DFT results

| formula | space group | case | theory | result |
|---|---|---|---|---|
| CoMnSi2 | P4/mmm | neutral Co(Mn), 32-atom host supercell | SOGGA | average DOS within approximately ±0.4 eV of the Fermi level 0.454 states/eV per atom |
| Sn4Ag3 | P-1 | - | GAM | average DOS within approximately ±0.4 eV of the Fermi level 0.388 states/eV per atom |
| MnHf5Sb2 | I4/mcm | - | r2SCAN | average DOS within approximately ±0.4 eV of the Fermi level 0.738 states/eV per atom; spin polarization ratio near the Fermi energy 16.58 %; maximum local spin moment 2.190 μ_B |
| SnY8Sb3Te4 | R-3m | neutral V(Sb), 32-atom host supercell | PBEsol | average DOS within approximately ±0.4 eV of the Fermi level 0.402 states/eV per atom |
| IrWNbTa2 | Fmm2 | - | LDA | average DOS within approximately ±0.4 eV of the Fermi level 0.645 states/eV per atom |
| Zn5PtLa6 | C2/m | - | AM05 | average DOS within approximately ±0.4 eV of the Fermi level 0.853 states/eV per atom |
| Ni3Pt4Co3Fe6 | Cmmm | Ir(Co) (next to 8 Fe and 4 Pt), site fraction 1/6 | LDA | average DOS within approximately ±0.4 eV of the Fermi level 0.969 states/eV per atom; spin polarization ratio near the Fermi energy -39.55 %; net spin magnetic moment per cell 49.23 μ_B; maximum local spin moment 2.781 μ_B |
| WTi2Si2 | P4/mbm | neutral V(W), 30-atom host supercell | r2SCAN | average DOS within approximately ±0.4 eV of the Fermi level 0.466 states/eV per atom |
| Ni2Zr3Si4 | C2/m | - | rMS-RPBEl | average DOS within approximately ±0.4 eV of the Fermi level 0.391 states/eV per atom |
| WZnAl2 | I4/mmm | Ge substituting for Al, 1 in 18 | r2SCAN | average DOS within approximately ±0.4 eV of the Fermi level 0.119 states/eV per atom |
| Zr5S8 | C2/m | neutral Zr vacancy (site 1 of 3), 26-atom cell | PBEsol | average DOS within approximately ±0.4 eV of the Fermi level 0.350 states/eV per atom |
| InPd2Y2 | P4/mbm | Ni(Pd), site fraction 1/12 | vdW-DF-cx | average DOS within approximately ±0.4 eV of the Fermi level 0.610 states/eV per atom |
| Cu2TiGe | P4/mmm | Si(Ge), 25% Si-doped | HISS | average DOS within approximately ±0.4 eV of the Fermi level 0.251 states/eV per atom |
| Ga2Cu5Mg | P4/mmm | neutral Cu(Ga) (8-fold site), 32-atom host supercell | r2SCAN+D3(BJ) | average DOS within approximately ±0.4 eV of the Fermi level 0.265 states/eV per atom |
| NbTi2P | Cmcm | - | r2SCAN | average DOS within approximately ±0.4 eV of the Fermi level 0.665 states/eV per atom; isotropic shear modulus μ (Hill approximation) 91.43 GPa; Young's modulus (Voigt–Reuss–Hill average) 233.1 GPa; Hill-averaged Poisson ratio 0.275; v_L (polycrystal) 7.089 km s⁻¹; polycrystalline shear wave velocity 3.950 km s⁻¹ |
| Mg4CuGa | C2/c | neutral Mg interstitial, 24-atom cell | LDA | average DOS within approximately ±0.4 eV of the Fermi level 0.350 states/eV per atom |
| HfSc4Mg3 | P4/mmm | neutral Sc(Mg) (site 1 of 2), 32-atom host supercell | r2SCAN+D3(BJ)-ATM | average DOS within approximately ±0.4 eV of the Fermi level 1.044 states/eV per atom |
| 4H-silver | - | Hf(Ag) (site 1 of 2), site fraction 1/36 | r2SCAN+SOC | average DOS within approximately ±0.4 eV of the Fermi level 0.302 states/eV per atom |
| Pb3Au | I-42m | - | HSE06 | average DOS within approximately ±0.4 eV of the Fermi level 0.430 states/eV per atom |
| anti-CdI2-type Ti2O | P-3m1 | - | AM05 | average DOS within approximately ±0.4 eV of the Fermi level 0.427 states/eV per atom |
| Ga6ZnMg5 | Immm | - | N12 | average DOS within approximately ±0.4 eV of the Fermi level 0.353 states/eV per atom |
| Au2V4CN | P-3m1 | O(C), site fraction 1/4 | HSE06 | average DOS within approximately ±0.4 eV of the Fermi level 0.461 states/eV per atom |
| Al2TaTi3C2 | P3m1 | - | SOGGA | average DOS within approximately ±0.4 eV of the Fermi level 0.380 states/eV per atom |
| NbTaC | P3m1 | - | MS-PBEl | average DOS within approximately ±0.4 eV of the Fermi level 0.334 states/eV per atom |